{"compound": "rhombohedral Ba2IO6Rb", "space_group": "R-3, no. 148", "method": "r2SCAN + spin-orbit coupling", "magnitude of the valence-band spin splitting [meV]": 0.00, "valence-band spin-splitting constant [eV Å]": 0.00, "spin splitting of the conduction band [meV]": 0.00, "conduction-band spin-splitting constant α [eV Å]": 0.00}